Formula & Symmetry & Case & Method & Remark & Result \\
\hline
Al,Nb-codoped polar orthorhombic HfO$_{2}$ (Pca2₁) with 12.5% Al and 12.5% Nb on the cation sites & - & zero external stress, one Hf$_{24}$Al$_{4}$Nb$_{4}$O$_{64}$ SQS supercell, one domain, index 1 for the long axis and 3 for the polar axis, pointing along P relative to fluorite & LDA & not checked against measurements & second-order elastic constant C11 314 GPa; second-order elastic constant C22 379 GPa; second-order elastic constant C33 379 GPa; second-order elastic constant C23 126 GPa; second-order elastic constant C13 82 GPa; second-order elastic constant C12 116 GPa \\
a Si dangling bond (backed by three Si) near the interface of Al2O3 on Si(001) & - & 0.5 Å into the Si from interface 2, the lower (001) face of Si against Al2O3, total charge 0, reaction: Si• + HF → Si-F + H & r2SCAN+rVV10 & one path at one site in one model; the released atom ends up bonded, not free; an end point may not be fully relaxed; more than one step, with one saddle converged; not checked against measurements & apparent reaction barrier measured from the isolated neutral dangling bond and gaseous HF -0.31 eV \\
isolated neutral Kr–Ag atom pair & - & lowest-lying state found, measured from the free-atom dissociation limit & scalar-relativistic Hartree-Fock & not checked against measurements & energy relative to the separated atoms at R = 1.3 Å 54.69 eV; energy relative to the separated atoms at R = 1.4 Å 36.87 eV; energy relative to the separated atoms at R = 1.5 Å 25.06 eV; energy relative to the separated atoms at R = 1.6 Å 17.14 eV; energy relative to the separated atoms at R = 1.8 Å 8.179 eV; energy relative to the separated atoms at R = 2 Å 4.058 eV \\
the gas-phase reaction MgCpPh → MgCp + Ph & - & - & PBE0-D3(BJ) & - & Mg-C bond distance to the departing ligand in the reactant complex 2.076 Å; summed Wiberg-Mayer bond order to the departing ligand 0.54; compliance-based force constant of the bond that breaks 172 N/m; net Bader charge on the leaving group in the reactant -0.79 e; electronic dissociation energy with fragments kept at their geometries in the reactant 320 kJ/mol \\
isolated neutral B–Rh atom pair & - & positive sign corresponds to δ+ on Rh, lowest electronic state obtained & scalar-relativistic r2SCAN & - & dipole moment at a separation of 0.125 Å 0.00 D; dipole moment at a separation of 0.15 Å -0.02 D; dipole moment at a separation of 0.2 Å 0.09 D; dipole moment at a separation of 0.25 Å -0.85 D; dipole moment at a separation of 0.3 Å -0.79 D; dipole moment at a separation of 0.35 Å -1.53 D \\
the gas-phase dissociative ionization e⁻ + AuCl(N2) → Au(N2) + Cl⁺ + 2 e⁻ & - & - & B2GP-PLYP-D3(BJ)//ωB97X-D3(BJ) & not checked against measurements; a ligand is only loosely held, with no true bond & thermochemical reaction threshold ΔE(0 K) 16.97 eV \\
aqueous cleavage of the Si-O bond of Si(OH)3-OH by two HF & - & 3 additional explicit water molecules, 1 M preassociated etchant, associative pathway & ωB97M-V/SMD//B3LYP-D4 & this method missed its lab check; the change with temperature is unreliable & free energy of activation ΔG$_{act}$ (80 °C, max. rise from reactants or any prior minimum) 66.8 kJ/mol; log10 of the per-bond transition state theory rate in s⁻¹ at 80 °C with 1 M preformed etchant complex 3.0 \\
C & Fd$\bar{3}$m, No. 227 & Mg$_{\mathrm{i}}$ & r2SCAN & this charge state isn't settled & nearest-neighbour Mg–C distance, charge state -1 1.81 Å; nearest-neighbour Mg–C distance, charge state -2 1.80 Å \\
amorphous InGaZnO_x (In/Ga/Zn molar ratio 4/2/3) & - & Ga atom (neighbours O at 1.80, 1.83 and 1.93 Å; nearest metal Zn at 2.78 Å; 1.67 Å from the defect) with the most spin in its sphere at an O vacancy (charge +1; the missing O was bonded to 1 In, 1 Ga and 2 Zn; nearest metals Ga at 1.7 Å, Zn at 2.1 Å, Zn at 2.2 Å, In at 2.4 Å and Zn at 3.5 Å) & LAK on r2SCAN geometries & not checked against measurements; a learned potential made the glass; the isotropic part lacks core polarization; this form is never the stable one in HSE06 & a$_{iso}$ for ⁶⁹Ga 1823 MHz; smallest-magnitude ⁶⁹Ga A-tensor principal value 1748 MHz; ⁶⁹Ga hyperfine tensor eigenvalue of second-largest magnitude 1752 MHz; ⁶⁹Ga hyperfine principal value (largest in magnitude) 1968 MHz \\
bare, unpassivated NiSi(010) (space group No. 62, Pnma setting, b shortest) & - & reacted MeSH (split into CH3S (on Si) and H (on Si)), adsorbate coverage of 0.89 per nm² & r2SCAN on r2SCAN+rVV10 geometries & the thin slab distorts; the surface is metastable, as it has a lower form; other products may be lower & work function after adsorption 4.28 eV \\
SiH$_{3}$Cl adsorption complex on Si$_{0.5}$Ge$_{0.5}$(100)-(2x1) at an hydrogen coverage of one atom per dimer atom & - & 0.82 intact molecules per nm² & HSE06-D3//r2SCAN+rVV10 & not checked against measurements; one random arrangement of the alloy & E$_{ad}$ (negative values indicate attraction to the surface) -0.41 eV \\
t-HfO$_{2}$ (101) slab in vacuum (P42/nmc, 6 cation layers) & - & Miller indices based on a 3.6 × 3.6 × 5.2 Å unit cell, unpassivated, 2 Nd_Hf + 1 V_O per 45 Å² cell, Nd in the surface cation layer & r2SCAN+rVV10 & this method missed its lab check; the doped film is only metastable; includes the doped film's leaving its phase with the dopants in the middle & segregation energy from the film's middle (negative if favorable) -0.461 eV per Nd \\
Ru(0001) (clean surface) & - & reaction Hf(NMe2)4 → Hf(NMe2)3* + NMe2* (Hf(NMe2)4 = tetrakis(dimethylamido)hafnium) at a full inhibitor layer of acetic acid (bound by AcOH → C2H3O2* + ½ H2; 7.6 per nm²), slab cell with a surface area of 1.57 nm² & optB88-vdW//r2SCAN+rVV10 & not checked against measurements; from a constrained structure, not a true saddle; the inhibitors move aside, over an unknown barrier & apparent barrier (transition state vs. separated reactants) 4.71 eV; energy barrier with respect to the adsorbed state 5.49 eV; E$_{TS}$(inhibited) − E$_{TS}$(uninhibited), each at its best site 7.27 eV \\
the reaction MoO(HCl)NCl2* → MoONCl2* + HCl* on Mo/N-terminated β-Mo2N(001) & - & - & optB88-vdW//rev-vdW-DF2 & the same calculation in rev-vdW-DF2 missed its lab check; the surface itself rearranges; only an estimate, as no saddle converged & energy barrier for the surface reaction from the adsorbed initial state 2.86 eV \\
(10$\bar{1}$4) NiCl$_{2}$ & - & ligand transfer Cl* + HCOOH → HCOO* + HCl, which hands HCOO to a top Ni atom (originally bonded to 5 Cl), A = 1.44 nm² per surface cell & transition-state theory on r2SCAN+rVV10 & this method missed its lab check on barriers; a lower path may exist; the products lie above the transition state & log10 of the rate per vacant site in s⁻¹ for barrier crossing from the gas phase, 1 Torr and 150 °C 0.1; log10 of the rate per vacant site in s⁻¹ for barrier crossing from the gas phase, 1 Torr and 250 °C 0.3; log10 of the rate per vacant site in s⁻¹ for barrier crossing from the gas phase, 1 Torr and 350 °C 0.4; log10 of the kinetic constant in s⁻¹ for the adsorbed molecule passing over the barrier at 150 °C 0.7; log10 of the kinetic constant in s⁻¹ for the adsorbed molecule passing over the barrier at 250 °C 3.0; log10 of the kinetic constant in s⁻¹ for the adsorbed molecule passing over the barrier at 350 °C 4.6 \\
bare (111) surface of cubic bixbyite In$_{2}$O$_{3}$ & - & Cl atom (in Cl3Hf; bonded to Hf, and to In of the surface) of the adsorbed product of the step HfCl4 → HfCl3* + Cl*, adsorbate coverage of 0.56 per nm² & PBEsol ΔSCF on r2SCAN+rVV10 geometries & not checked against measurements; the product may have lower forms & E$_{B}$(Cl 2p3/2) − E$_{B}$(Cl 2p3/2, Cl bonded to Hf in HfCl$_{4}$ gas) -2.56 eV \\
gas-phase ion-pair formation e⁻ + SnMe3(NH2) → SnMe2(NH2)⁺ + CH3⁻ + e⁻ & - & - & PBE0-D3(BJ)//ωB97X-D3(BJ) & not checked against measurements & thermochemical reaction threshold ΔE(0 K) 9.02 eV \\
bare W(110) & - & phenol adsorbed, 1.13 nm² cell, gas at 10 Pa & transition-state theory on rev-vdW-DF2//r2SCAN+rVV10 & this method missed its lab check on desorption & log10 θ$_{eq}$ of the intact molecule at 250 °C, neglecting reactions 0.0 \\
hexagonal La$_{2}$O$_{3}$(0001) hydroxylated to 10.0 OH groups/nm² & - & O atom (in ClMoO2; bonded to Mo, and to La of the surface; accepting an H bond from O) of the adsorbed product of the step O-H* + MoO2Cl2 → O-MoO2Cl* + HCl, adsorbate coverage of 0.83 per nm² & r2SCAN ΔSCF on r2SCAN+rVV10 geometries & not checked against measurements; one of several forms of this termination; the surface is metastable, as it has a lower form; the product may have lower forms; a little less sure, as it converged slowly & E$_{B}$(O 1s) − E$_{B}$(O 1s, O bonded to Mo in MoO$_{2}$Cl$_{2}$ gas) -4.14 eV; final-state term of ΔBE(O 1s) vs. gas-phase MoO$_{2}$Cl$_{2}$ (reference O bonded to Mo) -1.42 eV \\
MgO & Fm-3m & vacancy of O next to a vacancy of O, charge +1, spin 1/2, about D2h symmetry, nucleus: O with 6 Mg at 2.09 to 2.12 Å, 3.7 Å from the atom with the most spin, mean of 4 alike & HSE06 & - & ¹⁷O isotropic hyperfine coupling constant 8.49 MHz; A$_{dip}$(¹⁷O) (A∥ = A$_{iso}$ + 2A_dip) -1.86 MHz; e²qQ/h for ¹⁷O 0.15 MHz; nuclear quadrupole coupling asymmetry η 0.10; Voronoi spin population of the atom 0.003 electrons; s-orbital spin population in the atom's PAW sphere -0.001 electrons \\
amorphous In-Ga oxide (In:Ga = 3:1) & - & O atom (bonded to 3 In at 2.07 to 2.12 Å), defect-free, quenched sample 3 & r2SCAN & such values missed their lab check; a learned potential made the glass & C_Q(¹⁷O) 4.06 MHz; asymmetry parameter of the nuclear quadrupole interaction 0.49 \\
N on O's site in amorphous In-Ga-Zn oxide (In:Ga:Zn = 3:1:2) & - & at an O site originally bonded to Zn at 1.93 Å, Zn at 1.94 Å, In at 2.05 Å & HSE06 & a learned potential made the glass; not checked against measurements, and a related check on crystals missed; one site in one model & charge-state transition level (-/+) referenced to the VBM 1.63 eV \\
bare Ir(111) slab & - & Ge atom (in GeH; bonded to H, and to 3 Ir of the surface) of reacted GeH4 (split into GeH (on Ir) and 3 × H (on Ir)), adsorbate coverage of 0.98 per nm² & RPBE ΔSCF on r2SCAN+rVV10 geometries & not checked against measurements; a 3p hole stands in for the 3d one; other products may be lower & Ge 3d5/2 BE shift from Ge with 4 bonded H neighbors in GeH$_{4}$ vapor (WF of the adsorbate-free surface added) -2.07 eV \\
the transition state of the gas-phase oxidative addition Ru(CO)3 + CH3CH2I → Ru(C2H5)I(CO)3 & - & singlet path & ωB97X-D3(BJ) & - & imaginary frequency ν‡ (absolute value) 101 cm-1; length of the additional Ru-H bond between the two reactants 1.78 Å; order of the additional ruthenium-hydrogen bond between the two reacting species from Mayer analysis 0.35; Hirshfeld charge of the first reactant fragment -0.02 e \\
gas-phase dissociative ionization e⁻ + MoMeCl5 → MoCl5 + CH3⁺ + 2 e⁻ & - & - & ωB97M-V//ωB97X-D3(BJ) & not checked against measurements; far from the other functionals & thermochemical reaction threshold ΔE(0 K) 10.05 eV \\
rhombohedral InSe & - & Mo$_{\mathrm{i}}$ & r2SCAN+rVV10 & this charge state isn't settled & Bader charge of the Mo atom in charge state +3 1.28 e; Bader charge of the Mo atom in charge state +2 1.14 e; Bader charge of the Mo atom in charge state +1 0.99 e; Bader charge of the Mo atom in charge state -1 -0.05 e \\
Rh(CH$_{3}$NC(CH$_{3}$)NCH$_{2}$) adsorbate on the RhAl(110) slab with a terminating layer of Al and Rh & - & - & rev-vdW-DF2 & this method missed its lab check & reaction energy to form it from solid rhodium and gaseous CH$_{4}$, NH$_{3}$ and H$_{2}$ 4.56 eV \\
AlBr adsorbed on the Mo(110) surface & - & - & detailed balance with unit sticking on rev-vdW-DF2 & this method missed its lab check on binding energies; some starts fell apart, so it may be short-lived & log10 of the rate constant for desorption in s⁻¹ at 200 °C -12.5; log10 of the rate constant for desorption in s⁻¹ at 300 °C -7.6; log10 of the rate constant for desorption in s⁻¹ at 400 °C -4.2 \\
the gas-phase dissociative ionization e⁻ + GaMe(OMe)2 → GaMe(OMe) + OCH3⁺ (rearranged) + 2 e⁻ & - & - & PBE0-D3(BJ)//ωB97X-D3(BJ) & not checked against measurements & thermochemical reaction threshold ΔE(0 K) 11.00 eV \\
TiAlN2 & I41/amd & H migration by the interstitial mechanism, at the highest saddle for diffusion within the (001) plane, H next to 1 N and 2 Ti & r2SCAN & rough, from a coarse k-mesh & trace of the relaxation volume tensor 3.3 Å3 \\
an isolated pair of neutral Y and Ru atoms & - & lowest electronic state found, positive if the Ru end is positive & scalar-relativistic r2SCAN & - & dipole moment at a separation of 1.3 Å -3.72 D; dipole moment at a separation of 1.4 Å -3.58 D; dipole moment at a separation of 1.5 Å -3.22 D; dipole moment at a separation of 1.6 Å -2.80 D; dipole moment at a separation of 1.8 Å -2.20 D; dipole moment at a separation of 2 Å -2.32 D \\
beta-Si$_{3}$N$_{4}$ & - & (P$_{\mathrm{Si}}$ + V$_{\mathrm{N}}$) complex, charge -1, spin 1/2, on the N site with 3 Si at a mean 1.74 Å, about C1 symmetry, nucleus: Si with 4 N at 1.73 to 1.74 Å, 5.03 Å from the atom with the most spin & r2SCAN on HSE06 geometries & this charge is never the stable one & Voronoi spin population of the atom 0.014 electrons \\